TiNi6Al5 (space group Immm)
functional: r²SCAN
permittivity at 633 nm (ε1): -0.50
permittivity at 633 nm (ε2): 15

Zr6AlP2 (zirconium aluminum phosphide) (space group P-62m, no. 189)
functional: r²SCAN
permittivity at 633 nm (ε1): -6.8
permittivity at 633 nm (ε2): 27

YScPt4Al2 intermetallic (space group P-6m2, no. 187)
functional: r²SCAN
permittivity at 633 nm (ε1): -1.7
permittivity at 633 nm (ε2): 13

SrRuIn4 intermetallic (space group Pmma, no. 51)
functional: r²SCAN
permittivity at 633 nm (ε1): 4.7
permittivity at 633 nm (ε2): 26

Tm2ReC2 (space group Pnma)
functional: r²SCAN
permittivity at 633 nm (ε1): 6.4
permittivity at 633 nm (ε2): 14

TiTaSe4 (space group P2/m)
functional: r2SCAN+rVV10
permittivity at 633 nm (ε1): -0.16
permittivity at 633 nm (ε2): 6.0

CrNi2Rh intermetallic (space group P4/mmm, no. 123)
functional: r²SCAN
permittivity at 633 nm (ε1): -1.3
permittivity at 633 nm (ε2): 47

SrLa3Ni8 intermetallic (space group R3m, no. 160)
functional: r²SCAN
permittivity at 633 nm (ε1): 0.49
permittivity at 633 nm (ε2): 21

BaCaAu4Bi2 intermetallic (space group R-3m, no. 166)
functional: r2SCAN+rVV10
permittivity at 633 nm (ε1): -8.6
permittivity at 633 nm (ε2): 15

Co3Pd intermetallic (space group I4/mmm, no. 139)
functional: r²SCAN
permittivity at 633 nm (ε1): -11
permittivity at 633 nm (ε2): 24

Mg5GaSn6 (space group Cmmm)
functional: r²SCAN
permittivity at 633 nm (ε1): -23
permittivity at 633 nm (ε2): 24

LaNiSi (lanthanum nickel silicide) (space group P63/mmc, no. 194)
functional: r²SCAN
permittivity at 633 nm (ε1): -0.05
permittivity at 633 nm (ε2): 12

Ni2AuSn (space group Pmmn)
functional: r²SCAN
permittivity at 633 nm (ε1): 0.03
permittivity at 633 nm (ε2): 11

Ba6Sr2RhAu intermetallic (space group Fm-3m, no. 225)
functional: r²SCAN
permittivity at 633 nm (ε1): -5.2
permittivity at 633 nm (ε2): 8.7

In6Ga2Bi intermetallic (space group C2/m, no. 12)
functional: r²SCAN
permittivity at 633 nm (ε1): -38
permittivity at 633 nm (ε2): 29

Zr3AuC2 (space group P63/mmc)
functional: r²SCAN
permittivity at 633 nm (ε1): 2.3
permittivity at 633 nm (ε2): 16

RhPtAgIn intermetallic (space group F-43m, no. 216)
functional: r²SCAN
permittivity at 633 nm (ε1): -2.7
permittivity at 633 nm (ε2): 18

EuYbSn intermetallic (space group P63/mmc, no. 194)
functional: r²SCAN
permittivity at 633 nm (ε1): 6.2
permittivity at 633 nm (ε2): 18

HoZn3 intermetallic (space group Pnma, no. 62)
functional: r²SCAN
permittivity at 633 nm (ε1): -2.1
permittivity at 633 nm (ε2): 20

BaPdAuGe2 (barium palladium gold germanide) (space group P4/nmm, no. 129)
functional: r²SCAN
permittivity at 633 nm (ε1): -7.6
permittivity at 633 nm (ε2): 14

PdIn4 intermetallic (space group I4/mmm, no. 139)
functional: r²SCAN
permittivity at 633 nm (ε1): -24
permittivity at 633 nm (ε2): 23

Y3Ru2Pt intermetallic (space group P4/mmm, no. 123)
functional: r²SCAN
permittivity at 633 nm (ε1): -4.8
permittivity at 633 nm (ε2): 13

LaMgSi (space group Pnma)
functional: r²SCAN
permittivity at 633 nm (ε1): 4.8
permittivity at 633 nm (ε2): 20

Ni2MnAl (space group I4/mmm)
functional: r²SCAN
permittivity at 633 nm (ε1): 0.83
permittivity at 633 nm (ε2): 13